DFT results

With r2SCAN+rVV10, we obtain for the etch step (*Ge)GeH2F + HCl(g) → *GeH + GeH2ClF(g) (HCl breaking the last Ge-Ge back bond) on hydrogen-terminated germanium (111) with one Ge-H bond per top-layer atom (1.25 nm² slab model) a Ge-Cl distance at the transition state (a bond that the reaction forms) of 2.65 Å, a Ge-H distance at the transition state (a bond that the reaction forms) of 1.85 Å, a chlorine–hydrogen separation in the transition state for the bond that breaks of 1.82 Å, a TS bond distance of the Ge–Ge bond cleaved in the reaction of 2.77 Å and a transition-state imaginary frequency ν‡ (lower limit) of 685 cm-1.